Simulation summary

yttrium orthoniobate (space group I4_1/amd) was studied in r²SCAN, where its vibrational Helmholtz free energy at 50 K equals 65 meV atom⁻¹, its vibrational Helmholtz free energy at 100 K equals 63 meV atom⁻¹, its vibrational Helmholtz free energy at 200 K equals 52 meV atom⁻¹, its vibrational Helmholtz free energy at 298 K equals 33 meV atom⁻¹, its vibrational Helmholtz free energy at 600 K equals -61 meV atom⁻¹ and its vibrational Helmholtz free energy at 1000 K equals -241 meV atom⁻¹.
Ca2ZnBiSb (space group Cmc2_1) was studied in r2SCAN+rVV10, where its vibrational Helmholtz free energy at 50 K equals 22 meV atom⁻¹, its vibrational Helmholtz free energy at 100 K equals 16 meV atom⁻¹, its vibrational Helmholtz free energy at 200 K equals -10 meV atom⁻¹, its vibrational Helmholtz free energy at 298 K equals -48 meV atom⁻¹, its vibrational Helmholtz free energy at 600 K equals -207 meV atom⁻¹ and its vibrational Helmholtz free energy at 1000 K equals -478 meV atom⁻¹.
NiMnO2F2 (space group P2/c) was studied in r2SCAN+U, where its vibrational Helmholtz free energy at 50 K equals 69 meV atom⁻¹, its vibrational Helmholtz free energy at 100 K equals 68 meV atom⁻¹, its vibrational Helmholtz free energy at 200 K equals 61 meV atom⁻¹, its vibrational Helmholtz free energy at 298 K equals 47 meV atom⁻¹, its vibrational Helmholtz free energy at 600 K equals -32 meV atom⁻¹ and its vibrational Helmholtz free energy at 1000 K equals -192 meV atom⁻¹.
Within r2SCAN+U, Ba2Mn2O5 (space group Imma) is found to have a vibrational Helmholtz free energy at 50 K of 47 meV atom⁻¹, a vibrational Helmholtz free energy at 100 K of 44 meV atom⁻¹, a vibrational Helmholtz free energy at 200 K of 31 meV atom⁻¹, a vibrational Helmholtz free energy at 298 K of 8 meV atom⁻¹, a vibrational Helmholtz free energy at 600 K of -102 meV atom⁻¹ and a vibrational Helmholtz free energy at 1000 K of -305 meV atom⁻¹.
cadmium(II) sulfate (space group Cmcm) was studied in r²SCAN, where its vibrational Helmholtz free energy at 50 K equals 87 meV atom⁻¹, its vibrational Helmholtz free energy at 100 K equals 85 meV atom⁻¹, its vibrational Helmholtz free energy at 200 K equals 73 meV atom⁻¹, its vibrational Helmholtz free energy at 298 K equals 56 meV atom⁻¹, its vibrational Helmholtz free energy at 600 K equals -31 meV atom⁻¹ and its vibrational Helmholtz free energy at 1000 K equals -198 meV atom⁻¹.
half-Heusler MgAuSn (space group F-43m) was studied in r²SCAN, where its vibrational Helmholtz free energy at 50 K equals 24 meV atom⁻¹, its vibrational Helmholtz free energy at 100 K equals 19 meV atom⁻¹, its vibrational Helmholtz free energy at 200 K equals -5 meV atom⁻¹, its vibrational Helmholtz free energy at 298 K equals -40 meV atom⁻¹, its vibrational Helmholtz free energy at 600 K equals -192 meV atom⁻¹ and its vibrational Helmholtz free energy at 1000 K equals -454 meV atom⁻¹.
AgCd2InS4 (space group Cm) was studied in r2SCAN+rVV10, where its vibrational Helmholtz free energy at 50 K equals 31 meV atom⁻¹, its vibrational Helmholtz free energy at 100 K equals 24 meV atom⁻¹, its vibrational Helmholtz free energy at 200 K equals 1 meV atom⁻¹, its vibrational Helmholtz free energy at 298 K equals -34 meV atom⁻¹, its vibrational Helmholtz free energy at 600 K equals -181 meV atom⁻¹ and its vibrational Helmholtz free energy at 1000 K equals -435 meV atom⁻¹.
BeAl2SiN4 (space group I-42m) was studied in r²SCAN, where its vibrational Helmholtz free energy at 50 K equals 107 meV atom⁻¹, its vibrational Helmholtz free energy at 100 K equals 106 meV atom⁻¹, its vibrational Helmholtz free energy at 200 K equals 104 meV atom⁻¹, its vibrational Helmholtz free energy at 298 K equals 98 meV atom⁻¹, its vibrational Helmholtz free energy at 600 K equals 50 meV atom⁻¹ and its vibrational Helmholtz free energy at 1000 K equals -63 meV atom⁻¹.
zinc nitride fluoride (space group Pna2_1) was studied in r²SCAN, where its vibrational Helmholtz free energy at 50 K equals 54 meV atom⁻¹, its vibrational Helmholtz free energy at 100 K equals 50 meV atom⁻¹, its vibrational Helmholtz free energy at 200 K equals 34 meV atom⁻¹, its vibrational Helmholtz free energy at 298 K equals 10 meV atom⁻¹, its vibrational Helmholtz free energy at 600 K equals -103 meV atom⁻¹ and its vibrational Helmholtz free energy at 1000 K equals -309 meV atom⁻¹.
Within r²SCAN, AgRhF6 (space group P2_1/c) is found to have a vibrational Helmholtz free energy at 50 K of 51 meV atom⁻¹, a vibrational Helmholtz free energy at 100 K of 48 meV atom⁻¹, a vibrational Helmholtz free energy at 200 K of 33 meV atom⁻¹, a vibrational Helmholtz free energy at 298 K of 10 meV atom⁻¹, a vibrational Helmholtz free energy at 600 K of -100 meV atom⁻¹ and a vibrational Helmholtz free energy at 1000 K of -303 meV atom⁻¹.
Within r²SCAN, Nb7Ru6B8 (space group P6/m) is found to have a vibrational Helmholtz free energy at 50 K of 62 meV atom⁻¹, a vibrational Helmholtz free energy at 100 K of 61 meV atom⁻¹, a vibrational Helmholtz free energy at 200 K of 52 meV atom⁻¹, a vibrational Helmholtz free energy at 298 K of 36 meV atom⁻¹, a vibrational Helmholtz free energy at 600 K of -52 meV atom⁻¹ and a vibrational Helmholtz free energy at 1000 K of -224 meV atom⁻¹.
CoSb2S2O4F12 (space group P-1) was studied in r2SCAN+U+rVV10, where its vibrational Helmholtz free energy at 50 K equals 62 meV atom⁻¹, its vibrational Helmholtz free energy at 100 K equals 58 meV atom⁻¹, its vibrational Helmholtz free energy at 200 K equals 43 meV atom⁻¹, its vibrational Helmholtz free energy at 298 K equals 20 meV atom⁻¹, its vibrational Helmholtz free energy at 600 K equals -88 meV atom⁻¹ and its vibrational Helmholtz free energy at 1000 K equals -287 meV atom⁻¹.
Within r²SCAN, B19 VPt (space group Pmma) is found to have a vibrational Helmholtz free energy at 50 K of 32 meV atom⁻¹, a vibrational Helmholtz free energy at 100 K of 29 meV atom⁻¹, a vibrational Helmholtz free energy at 200 K of 12 meV atom⁻¹, a vibrational Helmholtz free energy at 298 K of -16 meV atom⁻¹, a vibrational Helmholtz free energy at 600 K of -144 meV atom⁻¹ and a vibrational Helmholtz free energy at 1000 K of -373 meV atom⁻¹.
Within r²SCAN, Pd(SeO3)2 (space group P21/c) is found to have a vibrational Helmholtz free energy at 50 K of 72 meV atom⁻¹, a vibrational Helmholtz free energy at 100 K of 71 meV atom⁻¹, a vibrational Helmholtz free energy at 200 K of 61 meV atom⁻¹, a vibrational Helmholtz free energy at 298 K of 45 meV atom⁻¹, a vibrational Helmholtz free energy at 600 K of -39 meV atom⁻¹ and a vibrational Helmholtz free energy at 1000 K of -206 meV atom⁻¹.
SrCa2F6 (space group I4/mmm) was studied in r²SCAN, where its vibrational Helmholtz free energy at 50 K equals 45 meV atom⁻¹, its vibrational Helmholtz free energy at 100 K equals 43 meV atom⁻¹, its vibrational Helmholtz free energy at 200 K equals 32 meV atom⁻¹, its vibrational Helmholtz free energy at 298 K equals 11 meV atom⁻¹, its vibrational Helmholtz free energy at 600 K equals -93 meV atom⁻¹ and its vibrational Helmholtz free energy at 1000 K equals -290 meV atom⁻¹.
Within r²SCAN, ScIn2AlO6 (space group R3) is found to have a vibrational Helmholtz free energy at 50 K of 69 meV atom⁻¹, a vibrational Helmholtz free energy at 100 K of 68 meV atom⁻¹, a vibrational Helmholtz free energy at 200 K of 61 meV atom⁻¹, a vibrational Helmholtz free energy at 298 K of 47 meV atom⁻¹, a vibrational Helmholtz free energy at 600 K of -32 meV atom⁻¹ and a vibrational Helmholtz free energy at 1000 K of -193 meV atom⁻¹.